baddeleyite-type hafnium oxide, N-on-O substitution adjacent to a Ta-on-Hf substitution, on O bonded to 3 Hf at 2.08 Å on average, magnetization 1 μB per cell at charge +3 and 0 μB per cell at charge +2, not the lowest-energy form at charge +2 by HSE06 hybrid DFT (remark: one charge is never the lowest (negative U); the pair isn't bound at some charges) -> transition level above valence band (+3/+2) 1.78 eV, transition level below conduction band (+3/+2) 3.94 eV
hexagonal gallium nitride, Fe-on-Ga substitution adjacent to a Ga vacancy, total magnetic moment 5 μB for q = -1 and 6 μB for q = -2 by DD-r2SCAN (remark: may be a broken-symmetry spin state; the spin is unsure) -> transition level above valence band (-1/-2) 2.07 eV, transition level below conduction band (-1/-2) 1.62 eV